We ran MACE-MPA-0 (machine-learned potential) on Ni6Co3FeMn2 (Pmm2, No. 25) (-0.8% equibiaxial strain in (001)) and found that its energy relative to the unstrained cell is 1.275 meV/atom and its mean in-plane stress, positive in tension is -2.284 GPa. We ran PBEsol on Cu3Ni2 (I4/mmm, No. 139) (+1% [110] uniaxial strain) and found that its energy relative to the unstrained cell is 0.357 meV/atom and its uniaxial stress, positive in tension is 1.127 GPa. We ran PBE+D3(BJ) on CrMoO5S (Pm, No. 6) (-1% equibiaxial strain in (001)) and found that its energy relative to the unstrained cell is 0.877 meV/atom and its mean in-plane stress, positive in tension is -0.816 GPa. We ran rigid-ion Morse (force field) on Nd2NiO4 (I4/mmm) (-2% biaxial strain in the (110) plane) and found that its energy relative to the unstrained cell is 9.802 meV/atom and its mean in-plane stress, positive in tension is -5.803 GPa.